Calculated properties

* first intermediate in the aqueous cleavage of the Si-O bond of Si(CH3)2(OH)-OH (a cluster model of a low-k organosilicate) by water, 3 further explicit waters, in pure water, associative path; at this point: adduct: ωB97M-V/SMD//B3LYP-D4 Si(central)–O(leaving) Wiberg index 0.50, net atomic charge of the silicon centre from intrinsic atomic orbitals 1.69 e, q_IAO(leaving O) -0.69 e
* low quartz (SiO₂), P atom occupying a Si lattice site complexed with a P atom occupying a Si lattice site, net spin 1 μB at charge +1 and 0 μB at charge 0: r²SCAN (remark: one charge is never the lowest (negative U); one vibration describes it poorly; such barriers missed their lab check, and real ones can be far lower) Marcus barrier height for electron trapping at the defect with charge +1 0.32 eV, hole capture barrier Eb (classical, CCD, initial charge state q = 0) 0.21 eV, Marcus barrier for hole capture in charge state 0 0.07 eV
* TaSi₂ (P6₂22, no. 180), C40 structure, in shear on (0001) along [01-10], other stresses relaxed: RPBE (remark: not checked against measurements) shear strain (engineering) at peak stress 18.5 %
* clean AlN(10-10), ordered monolayer of the carboxylic acid C9H18O2 (R-COOH → RCOO* + H*, R = octyl, H* on a surface anion): optB88-vdW on rev-vdW-DF2 geometries (remark: this kind of calculation missed its lab check) surface coverage that minimizes the energy per molecule (out of 2.59, 3.24 and 4.32) 3.24 molecules/nm²